First-principles data

breakup of surface-bound Ir(CH2CHCH2)(CO)3 into adsorbed Ir(CO)3 and CH2CHCH2 fragments on the (111) face of iridium already carrying 5.6 NH per square nanometer, surface cell area 1.61 nm² by harmonic transition-state theory on RPBE//rev-vdW-DF2 (remark: the layer has a lower arrangement that the search missed; the barrier may be far too high, as the path may not begin at the reactant's lowest pose; the layer rearranges into a higher form than its reference, and a lower one may exist; the search may have missed a lower arrangement of the layer; the barrier may be far too high, as the top wasn't joined to the reactant; no saddle, as the path falls straight to the products; may be too fast, as any rise to the separated fragments isn't counted) -> log10 of the reaction probability per collision from the gas (300 °C, if the layer doesn't block it) -13.3
bare Ge(100), with buckled dimers (p(2×2)), reacted Pt(MeCp)Me3 (split into C8H13Pt (on Ge) and CH3 (on Ge)), coverage 0.78 per nm² by r2SCAN on r2SCAN+rVV10 geometries (remark: other products may be lower) -> shift of the vacuum level by the adsorbate (relative to the adsorbate-free surface) -0.77 eV
TS of the ligand exchange AlH(CH3)2(g) + SiH(CH3)3(g) → AlH2(CH3)(g) + Si(CH3)4(g), singlet reaction channel by ωB97X-D3(BJ) -> magnitude of the imaginary frequency 270 cm-1, Al-Si distance (additional bond between the two reactants) 2.68 Å, Al-Si Mayer bond order (additional bond between the two reactants) 0.28, total Hirshfeld charge on the first reactant's atoms -0.08 e
beta-trisilicon tetranitride (P63/m), Pb at the Si position, defect conc. 1E20/cm³, charge 0 by PBEsol (partly with r2SCAN force constants) + T-matrix and Boltzmann transport (remark: the same calculation in r2SCAN missed its lab check; this method makes the pure crystal's conductivity far too high) -> mean phonon-defect scattering rate from the mass change alone (2 THz) 12 ns⁻¹, mean phonon-defect scattering rate from the mass change alone (3 THz) 170 ns⁻¹, mean phonon-defect scattering rate from the mass change alone (4 THz) 500 ns⁻¹, mean phonon-defect scattering rate from the mass change alone (6 THz) 120 ns⁻¹, mean phonon-defect scattering rate from the mass change alone (8 THz) 78 ns⁻¹, mean phonon-defect scattering rate from the mass change alone (12 THz) 67 ns⁻¹